{"formula": "Sc2SCl2", "sg": "R-3m", "xc": "r²SCAN", "crystal elongation from the Wulff construction": 1, "proportion of the equilibrium particle surface occupied by the dominant facet type [%]": 92}
{"formula": "CaMgZn", "sg": "Amm2", "xc": "r²SCAN", "volume [Å^3/atom]": 23.6}
{"formula": "ordered Cs1.5K3.5Au", "sg": "Cmmm", "xc": "HSE06", "calculated energy band gap [eV]": 0.00}
{"formula": "Hf5ZrN6", "sg": "C2/m", "case": "dilute Hg solute", "xc": "r²SCAN", "solution energy of Hg on the Zr site [eV]": 4.49, "E_sol(Hg_Zr) at the solubility limit [eV]": 4.49, "volume change per Hg atom substituting for Zr [Å^3]": 4.8}
{"formula": "Cd2Ge2K(1 0 3) surface", "sg": "I4/mmm", "xc": "r²SCAN", "vacuum work function [eV]": 3.67}
{"formula": "Bi2O4Zn", "sg": "P4/ncc", "xc": "r²SCAN", "calculated min. direct gap [eV]": 2.53}
{"formula": "Co4GeMn3", "sg": "I4/mmm", "case": "face: (1 0 0)", "xc": "r²SCAN", "E_surf of the energetically most favourable (100) termination [J m⁻²]": 1.61, "Φ_(100) (most stable termination) [eV]": 4.26}
{"formula": "NSiTi3", "sg": "P4/mmm", "xc": "r²SCAN", "formation enthalpy [eV per atom]": -1.03}
{"formula": "B6NbSc2(11-21) surface", "sg": "P6/mmm", "xc": "the study of adsorption in the RPA (on RPBE's orbitals and structures)", "E_top − E_other for CO (RPA, most favorable other site) [eV]": 0.37}
{"formula": "CrFeO6Y2(1 1 1) surface", "sg": "P21/c", "xc": "the study of adsorption in HSE06+D4 (starting from r2SCAN's structures)", "E_ads of H2O (HSE06+D4) [eV]": -1.13}
{"formula": "ordered Hg0.8Cd0.2S", "sg": "P3m1", "xc": "r2SCAN+rVV10", "bulk modulus [GPa]": 62}
{"formula": "ordered CuGa0.5Al0.5S2", "sg": "I-4", "xc": "HSE06", "calculated min. direct gap [eV]": 2.61}